DFT results

- tetragonal RhPtW [I4mm, tetragonal]: PBEsol average DOS within approximately ±0.2 eV of the Fermi level 0.716 states/eV per atom, average electron speed at the Fermi level 5.223 10⁵ m/s, shear modulus (VRH average) 140.5 GPa, aggregate Young's modulus Y (VRH) 363.3 GPa, C11 532.7 GPa, C12 121.0 GPa